Simulation summary

According to r²SCAN+rVV10, BaYAuTe2S in Cmcm has an electron effective mass m_n* (density of states) of 0.62 m0, a N_C (300 K) of 1.2e+19 per cm³, a splitting between the lowest and second-lowest conduction bands of 0.26 eV, a hole eff. mass of 0.40 m0, a density-of-states mass m_d* for holes of 0.50 m0 and a VB effective density of states at 300 K of 8.8e+18 per cm³.

At the HSE06 level, SnVF2 in C2/m shows a largest sphere-integrated V moment magnitude of 2.27 μB.